Simulation summary

Formula	Space group	System	Functional	Remark	Result	lab value
MgO	P42/mnm	-	AFQMC	-	cohesive energy Ec 5.067 eV per atom	MgO (Fm-3m): cohesive energy = 5.2 eV per atom (from formation heats)
trigonal CaYZn2Ge2	P-3m1	-	PET-OMat-S (machine-learned potential)	without LO-TO splitting	maximum zone-center phonon frequency (no LO-TO splitting) 247 cm^-1	-
rhombohedral ordered Cd0.25Hg0.75Te	R3m	-	PET-OMAD-S (machine-learned potential)	-	V/N 34.5 Å³ per atom	-
monoclinic Sr2Li2HfSe5	C2/m	-	hybrid DFT (HSE06)	-	unit-cell parameter a 13.75 Å; unit cell dimension b 4.054 Å; cell parameter along the c axis 10.20 Å; ρ_calc 5.169 g/cm³; mean NN distance 2.659 Å; conventional-cell β 120.5 deg	-
monoclinic TlMgScI2Br4	C2	-	DFT (r2SCAN)	doubtful	reciprocal of the direction-averaged inverse hole effective mass 1.671 m0	-
orthorhombic SnPbGe4	Imm2	shear strain of +2.25% between the [010] and [100] directions	DFT (r2SCAN)	without LO-TO splitting	maximum zone-center phonon frequency (no LO-TO splitting) 271 cm^-1	-
tetragonal ordered Sn0.8Ge0.2S	I4	-	DFT (r2SCAN)	-	V/N 24.2 Å³ per atom	-
HfTi2SiC4	P3m1	-	DFT (r2SCAN)	-	calculated energy gap 0.95 eV	-